Simulation summary

CuSnZnMnSe4 (C2)
functional: HSE06 hybrid DFT
atomic volume: 26 Å3/atom

monoclinic SrScAgTe3 (P2_1/m), Ag-site Cd, sublattice concentration 1/4
functional: r²SCAN+D3(BJ)
substitutional energy: 0.5 eV

monoclinic Zr4InN (P2/m)
functional: r2SCAN meta-GGA
lattice parameter a: 5.484 Å
lattice constant b: 3.276 Å
lattice constant c: 13.23 Å

rhombohedral FeCo2Ni2 (R3m), (11-20) facet, 3.7-Å-thick slab
functional: DFT (PBEsol)
electronic DOS in a window of about ±0.2 eV centered on the Fermi energy: 1.421 states/eV per atom
largest atomic spin magnetic moment: 2.904 μ_B

triclinic HfAt4 (P-1), Hf-site Zr, sublattice concentration 1/6
functional: HSE06+D3(BJ)
theoretical maximum gap around the Fermi energy: 2.214 eV
theoretical HOMO-LUMO energy gap ΔEHL: 2.214 eV

tetragonal SrRuGe3 (I4mm), Ru-site Os, sublattice concentration 1/5
functional: optB88-vdW
electronic DOS in a window of about ±0.4 eV centered on the Fermi energy: 0.546 states/eV per atom

orthorhombic IrCuAl2 (Cmme), Ir-site Pb, sublattice concentration 1/8
functional: rMS-RPBEl
electronic DOS in a window of about ±0.4 eV centered on the Fermi energy: 0.277 states/eV per atom

monoclinic Ga8PAs4Sb3 (Cm), neutral P antisite on the Sb site (site 1 of 3), 32-atom simulation cell, with respect to the elemental phases
functional: PET-MAD-S 1.6 (machine-learned potential)
formation energy E_f: -0.5 eV

orthorhombic ZrTiN (Pmmn), N-site C, sublattice concentration 1/8
functional: HSE06 hybrid DFT
substitutional energy: 1.6 eV

Sc4C2Bi (R-3m), Pb substituting for Bi, 1 in 4
functional: optB88-vdW
electronic DOS in a window of about ±0.4 eV centered on the Fermi energy: 0.611 states/eV per atom

L12 Fe3Pt (Pm-3m), Ge substituting for Fe, 1 in 24
functional: HISS
remark: doubtful: the cells may differ in a second way, such as a distortion that only some of them made, so their differences needn't come from the stated change
electronic DOS in a window of about ±0.4 eV centered on the Fermi energy: 0.304 states/eV per atom
spin polarisation in the vicinity of the Fermi level: -26.23 %
M_tot per cell: 75.56 μ_B
largest atomic spin magnetic moment: 3.428 μ_B

tetragonal HfCoGe2 (P4/nmm)
functional: GAM
remark: doubtful: it includes the strain energy of another functional's geometry
E_form: -0.4 eV/atom

YPt2B2C (I4/mmm)
functional: SCAN
electronic DOS in a window of about ±0.4 eV centered on the Fermi energy: 0.278 states/eV per atom

A15 Cr3Rh (Pm-3n), Be substituting for Cr, 1 in 24
functional: r2SCAN meta-GGA
remark: doubtful
electronic DOS in a window of about ±0.4 eV centered on the Fermi energy: 0.912 states/eV per atom
spin polarisation in the vicinity of the Fermi level: 4.16 %
M_tot per cell: 5.069 μ_B
largest atomic spin magnetic moment: 2.828 μ_B

orthorhombic Zr2SSe3 (Pmn2_1)
functional: r²SCAN+rVV10
E_form: -1.6 eV/atom

orthorhombic AgPbI3 (Cmc2_1), nanosheet, 2 layers thick
functional: HSE12s
CBM depth below vacuum: 3.7 eV